Simulation summary

[PBE+U] tetragonal Rb2KFeF5 [P4/mbm]: maximum spin magnetic moment on a single atom = 3.770 μ_B
[PBE+U] monoclinic SrCrSiO5 [C2/c]: maximum spin magnetic moment on a single atom = 2.270 μ_B
[PBE+D3(BJ)] monoclinic BiVS4 [P2/m], +1.5% uniaxial deformation along [010], cell otherwise fixed: maximum spin magnetic moment on a single atom = 0.280 μ_B, E(ε) − E(0) = 1.368 meV atom⁻¹, σ (uniaxial, tension positive) = 1.614 GPa
[LAK] tetragonal Cs2CuF4 [I4/mmm]: maximum spin magnetic moment on a single atom = 0.799 μ_B
[r²SCAN] orthorhombic Ba2Fe3AgO6 [Fmmm]: maximum spin magnetic moment on a single atom = 3.570 μ_B
[PW91] orthorhombic WTi3O8 [C222], under biaxial strain of +3% in the (010) plane: maximum spin magnetic moment on a single atom = 0.284 μ_B
[r²SCAN] CaMn2O4 [I41/a] (remark: not the ground state): maximum spin magnetic moment on a single atom = 3.677 μ_B; vs observed: CaMn2O4 (orthorhombic, Pbcm): ordered moment = 3.6 μB (for Mn, 4.2 K)
[PBE] Mn3OsSi3 [Pnma]: maximum spin magnetic moment on a single atom = 2.770 μ_B
[PBE+U] rhombohedral Ba3CrMnO6 [R-3c]: maximum spin magnetic moment on a single atom = 4.280 μ_B
[PBE] Rh3Ni2B4 [P63/mmc]: maximum spin magnetic moment on a single atom = 0.000 μ_B
[r²SCAN] monoclinic Mn2TeO4 [P21/c]: maximum spin magnetic moment on a single atom = 4.510 μ_B
[PBE] cubic Sn2RuTaO6 [Fm-3m]: maximum spin magnetic moment on a single atom = 0.658 μ_B, density of states within about 0.2 eV of the Fermi energy = 0.315 states/eV per atom, electron spin polarization in an energy window around E_F = -68.45 %
[PBE+U] LiVAsO5 [Pnma]: maximum spin magnetic moment on a single atom = 1.036 μ_B
[PBE+U] Ni2Te3O8 [C2/c]: maximum spin magnetic moment on a single atom = 1.790 μ_B
[PW91] MnP2FeO6 [R3]: maximum spin magnetic moment on a single atom = 4.426 μ_B
[r2SCAN+rVV10] tetragonal chromium nitride [I4/mmm], +2% uniaxial deformation along [001], cell otherwise fixed: maximum spin magnetic moment on a single atom = 2.570 μ_B; vs observed: unstrained CrN (phase not stated): ordered moment = 2.4 μB (for Cr, 77 K)